At the r2SCAN meta-GGA level, W$_{2}$Na$_{2}$O$_{5}$N (No. 123) shows a bulk modulus of 232 GPa.

At the r²SCAN+rVV10 level, Pb4MgSe5 (C2/m) shows a bulk modulus of 53 GPa.

At the r2SCAN meta-GGA level, GaGe$_{2}$Si$_{4}$As (No. 12) shows a bulk modulus of 80 GPa.

According to r2SCAN meta-GGA, TbNiGeH2 (P63/mmc) has a bulk modulus of 116 GPa.

At the r2SCAN meta-GGA level, Re$_{3}$W$_{4}$CN$_{2}$ (No. 156) shows a bulk modulus of 389 GPa.

According to r²SCAN+rVV10, ScLiSb$_{4}$O$_{8}$ (No. 117) has a bulk modulus of 51 GPa.

At the r2SCAN meta-GGA level, BeNd$_{2}$BaO$_{5}$ (No. 140) shows a bulk modulus of 146 GPa.

According to r2SCAN meta-GGA, MgRbBO$_{3}$ (No. 198) has a bulk modulus of 62 GPa.

According to DFT (PBEsol), W$_{4}$NbGe$_{2}$Si$_{8}$ (No. 139) has a bulk modulus of 215 GPa.

At the r²SCAN+rVV10 level, Hg4Cd4PoTe7 (F-43m) shows a bulk modulus of 42 GPa.

At the r²SCAN+rVV10 level, K$_{2}$TeSe$_{2}$ (No. 36) shows a bulk modulus of 20 GPa.

According to r2SCAN meta-GGA, Cu$_{2}$Cs$_{6}$Si$_{2}$Te$_{7}$Se (No. 6) has a bulk modulus of 12 GPa.